{"formula": "CuPt2Sr2", "sg": "Immm", "xc": "r2SCAN", "unscreened intraband plasma energy [eV]": 4.17, "minimum Drude plasma frequency over polarization directions [eV]": 3.25, "ħω of the lowest plasmon [eV]": 7.18, "negative of the ratio of the real to the imaginary part of the permittivity at 633 nm": 0.07, "solar absorptance α_s (opaque) [%]": 50, "T_lum (film thickness 10 nm) [%]": 41}
{"formula": "Ag2Cs3Br6", "sg": "I4/mmm", "xc": "r²SCAN+rVV10", "unscreened intraband plasma energy [eV]": 1.91, "minimum Drude plasma frequency over polarization directions [eV]": 0.02, "ħω of the lowest plasmon [eV]": 1.08, "interband transition threshold [eV]": 1.06, "width of the transparent window on the high-energy side of the plasmon [eV]": 0.00, "solar absorptance α_s (opaque) [%]": 85}